crystal & space group & system & functional & remark & energy of substitution [eV] \\
\hline
Sn$_2$Ge$_2$STe$_3$ & R3m & aluminum substitutional on tin (3-fold site), on 1 of 8 sublattice sites & r2SCAN meta-GGA & - & -0.09 \\
Ca$_3$PtZn$_8$ & R-3m & silver substitutional on zinc (6-fold site), on 1 of 32 sublattice sites & vdW-DF-cx & doubtful: it includes the strain energy of another functional's geometry & 0.01 \\
Magnéli phase Ti6O11 & P-1 & Bi substituting for Ti (site 5 of 6), 1 in 12 & r2SCAN meta-GGA & - & 5.95 \\
Hf$_4$IrAs & P4/mcc & phosphorus substitutional on arsenic, on 1 of 4 sublattice sites & PET-OMAD-S (machine-learned potential) & - & -0.64 \\